First-principles data

compound	symmetry	case	theory	AMSET-calculated hole mobility μh at 300 K [cm²/Vs]	AMSET-calculated p-type mobility at 300 K along the axis with the second-highest mobility [cm²/Vs]	polar optical phonon (POP) fraction of intrinsic hole scattering at 300 K [%]	hole POP scattering rate at 300 K (undoped crystal) [per ps]	hole mobility at p = 10¹⁹ cm⁻³ and 300 K (AMSET) [cm²/Vs]	AMSET electrical conductivity at 300 K for a hole concentration of 10¹⁹ cm⁻³ [S/cm]	expt.
wurtzite aluminum arsenide	-	temperature: 300, bands: hse06, carriers: holes, doping: 19	AMSET (r2SCAN's bands fitted to HSE06's, with spin-orbit coupling)	175	217	89	14.0	72	116	AlAs (zincblende, F-43m): hole mobility 200 cm²/(V s) (300 K, intrinsic)
TiRuTe	F-43m	temperature: 300, bands: hse06, carriers: holes, doping: 19	AMSET without the carriers' screening of phonons (r2SCAN's bands fitted to HSE06's, with spin-orbit coupling)	60	60	75	26.3	45	72	-
half-Heusler NbCoGe	-	temperature: 300, bands: hse06, carriers: holes, doping: 19	AMSET without the carriers' screening of phonons (r2SCAN's bands fitted to HSE06's, with spin-orbit coupling)	166	166	93	13.2	102	163	-
Ag3CuSi2Te6	P1	temperature: 300, bands: hse06, carriers: holes, doping: 19	AMSET without the carriers' screening of phonons (r2SCAN's bands fitted to HSE06's, with spin-orbit coupling)	295	169	91	16.2	133	214	-